crystal, symmetry, case, method, remark, result
S2 Se2 Sn1 W1, "Cm, #8", "2D slab, thickness of 2 layers", DFT-HSE06, doubtful, work function φ 6.0 eV
As1 Li2 S4 Tl1(100) slab, "I-42m, #121", 16.5-Å-thick slab, HSE12+SOC, -, ionization potential 6.7 eV
Ti3AlB4, Pmmm, -, optB88-vdW, -, electronic DOS in a window of about ±0.4 eV centered on the Fermi energy 0.458 states/eV per atom
Ca1 In6 Sn1, "P4/mmm, #123", -, DFT-PBEsol, doubtful, electronic DOS in a window of about ±0.4 eV centered on the Fermi energy 0.427 states/eV per atom
Cl6 Ge1 Tl1 V1, "P312, #149", "neutral interstitial hydrogen, 27-atom supercell, referenced to the pure elements", DFT-PBEsol, -, E_form 0.9 eV
Bi1 F6 Rh1, "R-3, #148", "silicon on the bismuth site, on 1 of 4 sublattice sites", DFT-r2SCAN, -, M_tot per cell 1 Bohr magnetons; largest local magnetic moment (spin contribution) 0.266 Bohr magnetons
ordered In0.5Ga0.5N(100) slab, "Pmc2_1, #26", 8.3-Å-thick slab, r2SCAN+SOC, doubtful: it includes the strain energy of another functional's geometry, surface formation energy 1.6 J m-2
H4 Li3 Rh1, "Cmcm, #63", "neutral hydrogen vacancy (site 2 of 2), supercell size: 48 atoms", vdW-DF, -, M_tot per cell 1 Bohr magnetons; largest local magnetic moment (spin contribution) 0.451 Bohr magnetons
Se1 Te2, "R3m, #160", "2D slab, thickness of 2 layers", HSE06+D3(BJ), -, calculated energy gap 0.7 eV
ordered GaTe0.5S0.5, "Cm, #8", "neutral tellurium-on-sulfur antisite defect (site 3 of 3), 36-atom supercell, referenced to the pure elements", r2SCAN+D3(BJ), -, E_form 0.8 eV
N2 Nb1 Ti1, "P2/m, #10", "neutral titanium vacancy (site 1 of 2), supercell size: 24 atoms", DFT-r2SCAN, -, average outward movement of the atoms coordinating the defect site 0.045 Å; largest host-atom relaxation distance 0.164 Å
Ca1 Na1 O4 V1, "Cmcm, #63", -, DFT-HSE06, -, calculated maximum bandgap in the neighbourhood of the Fermi energy 5.324 eV; calculated energy separation between the highest filled and lowest empty states 5.324 eV
Mg4Hf4Cu3AgIn4, P-43m, -, BEEF-vdW, doubtful: it includes the strain energy of another functional's geometry, ΔE_f 0.0 eV/atom
B1 Ir4 Mg2 Sc2(101) slab, "I4/mmm, #139", 4.7-Å-thick slab, optB88-vdW, doubtful: it includes the strain energy of another functional's geometry, surface formation energy 1.7 J m-2
BaPdInSn2, I4mm, "(100) surface, 4.8 Å film", DFT-HSE06, doubtful: it includes the strain energy of another functional's geometry, surface formation energy 0.7 J m-2
ordered Mg0.6Zn0.4S0.2Se0.8, "C2, #5", -, DFT-PBEsol, -, polycrystalline longitudinal sound velocity 4.641 km/s; transverse acoustic velocity v_T in polycrystalline form 2.269 km/s; elastic Debye temperature θ_D 263.5 K